First-principles data

According to PBEsol, C1 N1 Zr2 (P4/mmm) (+3% biaxial strain in (100), no Poisson relaxation) (remark: without LO-TO splitting) has a highest zone-center phonon frequency of 488 cm⁻¹.
At the PBE level, hexagonal diamond (C) (biaxial ε∥ = +1.6%, (0001) plane) shows a strain normal to the (0001) plane of -0.030 %.
According to PBE, ordered Hf0.25Ti0.75O2 (P2) (biaxial ε∥ = +1%, (001) plane) has a theoretical smallest direct gap of 2.704 eV.
According to PBEsol, C1 N1 Nb2 (Fd-3m) has a density of states within about 0.4 eV of the Fermi level of 0.360 states/eV per atom and an energy relative to the R-3m order of 3.738 meV/atom.